{"compound": "Ta replacing Al at the 180° (21-30) DW in wurtzite-phase AlN", "system": "IDB*, kink density 1 per 2.5 cells, wall displacement via kink migration, charge +2, wall coverage one defect per 82 Å²", "method": "r2SCAN+rVV10", "shortest Ta bond length at the most stable site at the domain wall [Å]": 1.92, "Bader charge of Ta at its most stable site at the domain wall [e]": 2.55, "d_min(Ta) in the preferred domain [Å]": 1.93, "Bader charge of Ta in its preferred domain [e]": 2.54}